Computed values

Formula & Case & Functional & Distance from Ca to its nearest bonded neighbour at the lowest-energy domain-wall site [Å] & q$_{Bader}$(Ca) at the most stable domain-wall site [e] & Shortest bond length of Ca in the energetically favored domain [Å] & Ca Bader charge in the more stable domain [e] \\
\hline
Ca_Ga at the 180° (10$\bar{1}$0) domain wall in wurtzite GaN & zigzag-type IDB*, defect charge state -1, defect coverage of one per 99 Å² of wall & r2SCAN+rVV10 & 2.19 & 1.44 & 2.21 & 1.43 \\